Stillinger-Weber (force field) run on CdHg2Zn3Se6 (space group P3m1) finished: volume = 25.2 Å³ per atom
r2SCAN meta-GGA run on Ag1 O2 Sb1 (space group C2/c) finished: volume = 16.7 Å³ per atom
r2SCAN meta-GGA run on molybdenum tantalum vanadium carbide MoTa₂VC₂ (space group Pm) finished: volume = 12.7 Å³ per atom
GGA-PBEsol run on Zr6InGa2N3 (space group C2/m) finished: volume = 16.2 Å³ per atom
rVV10 run on F5 N2 P1 (space group P1) finished: volume = 15.9 Å³ per atom
DFT-LDA run on molybdenum arsenide Mo₃As (space group Pm3̄n) finished: volume = 14.6 Å³ per atom
r2SCAN meta-GGA run on In2SnBi2 (space group C2/m), +0.5% biaxial strain in the (100) plane finished: volume = 29.8 Å³ per atom
PET-OMat-S+D3(BJ) (machine-learned potential) run on Al1 B4 N5 (space group R3m), biaxially strained by -1% in the (0001) plane finished: volume = 6.6 Å³ per atom
vdW-DF3-opt1 run on Al1 H1 K1 Sb1 (space group R3m), biaxially strained by +2% in the (0001) plane finished: volume = 26.0 Å³ per atom
HSE06 hybrid DFT run on TiPt5 (space group Cmmm) finished: volume = 15.0 Å³ per atom
HSE03 run on CoPt5 (space group P-62m) finished: volume = 14.9 Å³ per atom
PET-MAD-S 1.6+D3(BJ) (machine-learned potential) run on SnPtS2Se2 (space group C2/m), +1.6% uniaxial strain along [001] finished: volume = 23.1 Å³ per atom